{"formula": "RbCdBiBr3Cl3", "sg": "P1", "xc": "GGA-PBEsol", "bulk modulus [GPa]": 12}
{"formula": "FePtNi", "sg": "I4mm", "xc": "HSE", "remark": "doubtful: it relaxed to a cell whose proportions differ from the given one's by over 8%", "bulk modulus [GPa]": 194}
{"formula": "AlGaN₂", "sg": "Pmc2₁", "xc": "r²SCAN", "bulk modulus [GPa]": 205}
{"formula": "Mg2LaSc3Zr2O2", "sg": "Fmmm", "xc": "GGA-PBEsol", "bulk modulus [GPa]": 93}
{"formula": "WTiPd₄", "sg": "P4/mmm", "xc": "PET-OMAD-S (machine-learned potential)", "bulk modulus [GPa]": 197}
{"formula": "calcium magnesium silicide", "sg": "F4̄3m", "xc": "PET-OMAD-S (machine-learned potential)", "bulk modulus [GPa]": 44}
{"formula": "LiScCl₄", "sg": "P2/m", "xc": "PET-OMAD-S+D3(BJ) (machine-learned potential)", "bulk modulus [GPa]": 22}
{"formula": "PtCuPS2", "sg": "Cmc21", "xc": "PET-OMat-S (machine-learned potential)", "bulk modulus [GPa]": 113}
{"formula": "PbSn2HgTe4", "sg": "P2/m", "xc": "PET-OMat-S (machine-learned potential)", "bulk modulus [GPa]": 39}
{"formula": "Sc₂HfGa", "sg": "P4/mmm", "xc": "HSEsol", "bulk modulus [GPa]": 88}
{"formula": "LiScAuAl", "sg": "F-43m", "xc": "rev-vdW-DF2", "bulk modulus [GPa]": 95}
{"formula": "WVS₃Te", "sg": "P3m1", "xc": "rVV10", "bulk modulus [GPa]": 51}
{"formula": "ZrInZn₂", "sg": "I4̄m2", "xc": "MACE-MPA-0 (machine-learned potential)", "bulk modulus [GPa]": 78}
{"formula": "RbK₄AuSb₂", "sg": "R3̄m", "xc": "SevenNet-0+D3(BJ) (machine-learned potential)", "bulk modulus [GPa]": 15}
{"formula": "PdPt₃Ge₄", "sg": "Pm", "xc": "GGA-PBEsol", "bulk modulus [GPa]": 161}
{"formula": "orthorhombic iron disulfide", "xc": "r²SCAN", "bulk modulus [GPa]": 156, "experimental value": "bulk modulus = 146.5 GPa (marcasite, 298 K, DAC XRD compression)"}
{"formula": "TiNbWRu", "sg": "Pmmm", "xc": "MACE-MPA-0 (machine-learned potential)", "bulk modulus [GPa]": 229}
{"formula": "V₂W₂CN₃", "sg": "Pmm2", "xc": "GGA-PBEsol", "bulk modulus [GPa]": 368}
{"formula": "SrTaNO₂", "sg": "P4mm", "xc": "SevenNet-0+D3(BJ) (machine-learned potential)", "bulk modulus [GPa]": 166}
{"formula": "Sr₂CdPbTe₄", "sg": "P2/m", "xc": "PET-OMAD-S (machine-learned potential)", "bulk modulus [GPa]": 39}
{"formula": "Ag2ZnI4", "sg": "I-4", "xc": "GGA-PBEsol", "bulk modulus [GPa]": 18}
{"formula": "Ca₃AuAl₃Ge₂", "sg": "P6̄2m", "xc": "GGA-PBEsol", "bulk modulus [GPa]": 69}
{"formula": "scandium(III) selenide", "sg": "Pnma", "xc": "SevenNet-l3i5 (machine-learned potential)", "bulk modulus [GPa]": 70}
{"formula": "Sn₂AsPS₆", "sg": "R3", "xc": "rVV10", "bulk modulus [GPa]": 26}
{"formula": "BClBrI", "sg": "P2₁/m", "xc": "DFT-LDA", "bulk modulus [GPa]": 11}
{"formula": "In₄AlP₅", "sg": "Imm2", "xc": "GGA-PBEsol", "bulk modulus [GPa]": 70}
{"formula": "VBiTe", "sg": "Pmn21", "xc": "SevenNet-0 (machine-learned potential)", "remark": "not the ground state", "bulk modulus [GPa]": 47}
{"formula": "LaPdMnGe₂", "sg": "I4̄m2", "xc": "GGA-PBEsol", "bulk modulus [GPa]": 107}
{"formula": "LiScPtSn", "sg": "F4̄3m", "xc": "GGA-PBEsol", "bulk modulus [GPa]": 117}
{"formula": "CaIn2Si2", "sg": "P-3m1", "xc": "GGA-PBEsol", "bulk modulus [GPa]": 53}
{"formula": "LaIrSn₃", "sg": "I4mm", "xc": "r²SCAN", "bulk modulus [GPa]": 87}
{"formula": "LaAgMgCd4", "sg": "P4/mmm", "xc": "HSE", "bulk modulus [GPa]": 47}